DFT results

compound  symmetry  system  functional  principal ¹³C hyperfine coupling constant of smallest magnitude [MHz]  middle principal component of the carbon-13 HFC tensor (ordered by magnitude) [MHz]  principal ¹³C hyperfine coupling constant of largest magnitude [MHz]  core-polarization contribution to the ¹³C isotropic hyperfine coupling constant [MHz]
4H-SiC  P63mc  (V_{C} + V_{C}) complex, 4H polytype, charge +1, spin 1/2, on the hexagonal site of C and the quasi-cubic site of C, about Cs symmetry, nucleus: C with 4 Si at 1.87 to 2.03 Å, 3.43 Å from the atom with the most spin, mean of 2 alike  DFT-HSE06  29.0  29.4  42.7  -4.43